Computed values

When MgGa2 in P6/mmm, #191 is calculated with r2SCAN meta-GGA, the electrons per atom (filled shells, Ga 4s) is 1.2, the band centre from the Fermi level (filled shells, Ga 4s) is -6.21 eV, the electrons per atom (filled shells, Ga 4p) is 2.4 and the band centre from the Fermi level (filled shells, Ga 4p) is -3.79 eV.

We ran r2SCAN meta-GGA on PbCrPaO6 in P312 and found that its electrons per atom (filled shells, Pa 6d) is 1.5, its band centre from the valence band top (filled shells, Pa 6d) is -4.21 eV, its electrons per atom (filled shells, Pa 5f) is 1.4, its band centre from the valence band top (filled shells, Pa 5f) is -2.94 eV, its electrons per atom (filled shells, O 2p) is 4.8 and its band centre from the valence band top (filled shells, O 2p) is -3.27 eV.

We ran r2SCAN meta-GGA on Sc2In3 in P4/m, #83 and found that its electrons per atom (filled shells, Sc 3d) is 1.9, its band centre from the Fermi level (filled shells, Sc 3d) is -1.45 eV, its electrons per atom (filled shells, In 5s) is 1.1, its band centre from the Fermi level (filled shells, In 5s) is -5.70 eV, its electrons per atom (filled shells, In 5p) is 2.3 and its band centre from the Fermi level (filled shells, In 5p) is -2.85 eV.

We ran r2SCAN meta-GGA on NaSrPaO4 in Imma, #74 and found that its electrons per atom (filled shells, Pa 6d) is 1.6, its band centre from the valence band top (filled shells, Pa 6d) is -2.46 eV, its electrons per atom (filled shells, Pa 5f) is 1.5, its band centre from the valence band top (filled shells, Pa 5f) is -1.25 eV, its electrons per atom (filled shells, O 2p) is 4.8 and its band centre from the valence band top (filled shells, O 2p) is -1.55 eV.

We ran r2SCAN meta-GGA on La2VIr3P4 in P-4m2 and found that its electrons per atom (filled shells, Ir 5d) is 8.0, its band centre from the Fermi level (filled shells, Ir 5d) is -3.38 eV, its electrons per atom (filled shells, P 3p) is 3.5 and its band centre from the Fermi level (filled shells, P 3p) is -4.64 eV.

When K2AmF7 in C2/c, #15 is calculated with r2SCAN meta-GGA, the electrons per atom (filled shells, K 3p) is 6.0, the band centre from the valence band top (filled shells, K 3p) is -9.45 eV, the electrons per atom (filled shells, Am 6d) is 1.2, the band centre from the valence band top (filled shells, Am 6d) is -2.98 eV, the electrons per atom (filled shells, Am 5f) is 5.4 and the band centre from the valence band top (filled shells, Am 5f) is -1.63 eV.

We ran r2SCAN+U on EuCr(PO4)2 in C2/c and found that its electrons per atom (filled shells, P 3p) is 1.0, its band centre from the Fermi level (filled shells, P 3p) is -6.05 eV, its electrons per atom (filled shells, O 2p) is 5.0 and its band centre from the Fermi level (filled shells, O 2p) is -3.79 eV.

We ran r2SCAN meta-GGA on SrAm3V4O16 in P-4m2 and found that its electrons per atom (filled shells, O 2p) is 4.8 and its band centre from the Fermi level (filled shells, O 2p) is -3.47 eV.